{"formula": "Al7Cu", "sg": "No. 47", "xc": "DFT-HSE06", "E_form [eV atom⁻¹]": -0.02}
{"formula": "InLaSiSn", "sg": "No. 47", "xc": "DFT (LDA)", "mean atomic volume [Å^3/atom]": 23.4}
{"formula": "Ag2ScSe6Sr2Y", "sg": "No. 8", "xc": "r2SCAN-L", "remark": "doubtful: it includes the strain energy of another functional's geometry", "E_form [eV atom⁻¹]": -1.59}
{"formula": "Be4InIr", "sg": "No. 216", "xc": "PET-OMAD-S (machine-learned potential)", "bulk modulus K [GPa]": 161}